beta-Si3N4 (P63/m), P on N's site, 6h N site, charge -2, P relaxed off the site, no free-carrier scattering, 1e20 defects/cm³, averaged over directions
functional: HSE06 (partly with r²SCAN force constants) + T-matrix and Boltzmann transport
remark: the same calculation in r2SCAN missed its lab check on dopants that give free carriers; this method makes the pure crystal's conductivity far too high
lattice thermal conductivity at 300 K with defect scattering from the mass difference only: 165 W/(m K)